[r²SCAN] orthorhombic LaCoC2 (space group Amm2, no. 38), (110) facet, 11.8 Å thick film: mean NN distance = 1.830 Å, separation of the film's two opposite outermost atomic planes = 10.48 Å, minimum interatomic distance = 1.335 Å
[HSE06] trigonal Li2ZrF6, (10-11) facet, 6.3 Å thick film: mean NN distance = 1.894 Å, separation of the film's two opposite outermost atomic planes = 7.002 Å, minimum interatomic distance = 1.840 Å
[r²SCAN+D3(BJ)] monoclinic W2STe3 (space group Pm, no. 6), 2D sheet, number of layers: 2: mean NN distance = 2.610 Å, vertical distance between the top and bottom atoms = 11.08 Å, average interlayer spacing = 7.048 Å
[r²SCAN] tetragonal Zr2Sb (space group I4/mmm, no. 139), (100) facet, 10.2 Å thick film: mean NN distance = 2.924 Å, separation of the film's two opposite outermost atomic planes = 8.463 Å, minimum interatomic distance = 2.846 Å
[r²SCAN] orthorhombic TiSi (space group Cmmm, no. 65), (010) facet, 6.2 Å thick film: mean NN distance = 2.639 Å, separation of the film's two opposite outermost atomic planes = 4.146 Å, minimum interatomic distance = 2.638 Å
[r²SCAN] rhombohedral IrCo2Pt (space group R-3m, no. 166), (10-10) facet, 7.6 Å thick film: mean NN distance = 2.514 Å, separation of the film's two opposite outermost atomic planes = 6.971 Å, minimum interatomic distance = 2.415 Å
[r²SCAN] tetragonal NbMoCr2C2 (space group P4mm, no. 99), (110) facet, 6.5 Å thick film: mean NN distance = 2.009 Å, separation of the film's two opposite outermost atomic planes = 4.681 Å, minimum interatomic distance = 1.934 Å
[r²SCAN] tetragonal Sc4Ni5Zn (space group P4/mmm, no. 123), (110) facet, 4.4 Å thick film: mean NN distance = 2.480 Å, separation of the film's two opposite outermost atomic planes = 2.614 Å, minimum interatomic distance = 2.448 Å
[r²SCAN] trigonal SrRu2O6 (space group P-31m, no. 162), (11-20) facet, 10.5 Å thick film: mean NN distance = 1.929 Å, separation of the film's two opposite outermost atomic planes = 9.793 Å, minimum interatomic distance = 1.709 Å
[HSE06] monoclinic Ga2AlAs3 (space group C2, no. 5), (100) facet, 12.0 Å thick film: mean NN distance = 2.443 Å, separation of the film's two opposite outermost atomic planes = 10.53 Å, minimum interatomic distance = 2.423 Å
[r²SCAN] tetragonal LaRuGe3 (space group I4mm, no. 107), (100) facet, 8.8 Å thick film: mean NN distance = 2.567 Å, separation of the film's two opposite outermost atomic planes = 6.792 Å, minimum interatomic distance = 2.383 Å
[HSE06] SrCa4S5 (space group C2/m), (010) surface, 8.1 Å film: mean NN distance = 2.739 Å, separation of the film's two opposite outermost atomic planes = 6.145 Å, minimum interatomic distance = 2.683 Å
[HSE06] orthorhombic In2SnTeO8 (space group Cmmm, no. 65), (010) facet, 7.0 Å thick film: mean NN distance = 1.980 Å, separation of the film's two opposite outermost atomic planes = 6.283 Å, minimum interatomic distance = 1.891 Å
[r²SCAN] tetragonal Nb4N5 (space group I4/m, no. 87), (110) facet, 19.3 Å thick film: mean NN distance = 2.078 Å, separation of the film's two opposite outermost atomic planes = 18.88 Å, minimum interatomic distance = 1.982 Å
[GGA-PBEsol] hexagonal W2MoN3 (space group P-6m2, no. 187), (11-20) facet, 7.1 Å thick film: mean NN distance = 2.100 Å, separation of the film's two opposite outermost atomic planes = 5.553 Å, minimum interatomic distance = 2.041 Å
[r²SCAN] orthorhombic V5Au (space group Cmmm, no. 65), (100) facet, 8.7 Å thick film: mean NN distance = 2.500 Å, separation of the film's two opposite outermost atomic planes = 6.915 Å, minimum interatomic distance = 2.458 Å
[r²SCAN] rhombohedral Zr2GaC (space group R3m, no. 160), (11-20) facet, 9.9 Å thick film: mean NN distance = 2.309 Å, separation of the film's two opposite outermost atomic planes = 8.199 Å, minimum interatomic distance = 2.155 Å
[HSE06] NaO2Cl (space group C2/c), (110) surface, 12.9 Å film: mean NN distance = 1.766 Å, separation of the film's two opposite outermost atomic planes = 11.92 Å, minimum interatomic distance = 1.552 Å
[GGA-PBEsol] tetragonal BaMnRhP2 (space group I-4m2, no. 119), (100) facet, 5.9 Å thick film: mean NN distance = 2.445 Å, separation of the film's two opposite outermost atomic planes = 4.137 Å, minimum interatomic distance = 2.211 Å
[r²SCAN] tetragonal Zr2RuZn (space group P4/mmm, no. 123), (110) facet, 4.6 Å thick film: mean NN distance = 2.670 Å, separation of the film's two opposite outermost atomic planes = 2.357 Å, minimum interatomic distance = 2.611 Å
[HSE06] orthorhombic SrZnOTe (space group Cmc21, no. 36), (100) facet, 10.6 Å thick film: mean NN distance = 2.230 Å, separation of the film's two opposite outermost atomic planes = 9.046 Å, minimum interatomic distance = 1.837 Å
[r²SCAN] orthorhombic Mg2CuNiGe2 (space group Ibam, no. 72), (010) facet, 6.2 Å thick film: mean NN distance = 2.531 Å, separation of the film's two opposite outermost atomic planes = 3.683 Å, minimum interatomic distance = 2.436 Å
[HSE06] cubic Cs2PoI6 (space group Fm-3m, no. 225), (111) facet, 6.8 Å thick film: mean NN distance = 3.216 Å, separation of the film's two opposite outermost atomic planes = 3.470 Å, minimum interatomic distance = 2.999 Å
[r²SCAN] tetragonal SrLa2 (space group I4/mmm, no. 139), (110) facet, 7.9 Å thick film: mean NN distance = 3.613 Å, separation of the film's two opposite outermost atomic planes = 6.217 Å, minimum interatomic distance = 3.401 Å